First-principles data

Formula & Symmetry & Theory & Result \\
\hline
InLiRbF$_{5}$ & C2/c, monoclinic & r2SCAN meta-GGA & electron density of states mass 0.68 m_e; effective density of conduction states at 300 K 1.4e+19 per cm³; distance to the next conduction band 2.24 eV; hole mass 15 m_e; hole density of states mass 26 m_e; effective density of valence states at 300 K 3.3e+21 per cm³ \\
Cs$_{2}$CaSe$_{2}$O$_{6}$ & R$\bar{3}$m, rhombohedral & r2SCAN meta-GGA & electron density of states mass 7.6 m_e; effective density of conduction states at 300 K 5.2e+20 per cm³; distance to the next conduction band 0.20 eV; hole mass 5.1 m_e; hole density of states mass 16 m_e; effective density of valence states at 300 K 1.6e+21 per cm³ \\
Cu6GeMoS8 & P63mc & r2SCAN meta-GGA & electron density of states mass 12 m_e; effective density of conduction states at 300 K 1.1e+21 per cm³; distance to the next conduction band 0.00 eV; hole mass 1.5 m_e; hole density of states mass 2.9 m_e; effective density of valence states at 300 K 1.3e+20 per cm³ \\
VMnTlCl$_{6}$ & C2, monoclinic & r2SCAN+U+rVV10 & electron density of states mass 2.2 m_e; effective density of conduction states at 300 K 7.9e+19 per cm³; distance to the next conduction band of its spin 1.41 eV; distance to the conduction bottom of the other spin 1.26 eV; hole mass 2.2 m_e; hole density of states mass 2.2 m_e \\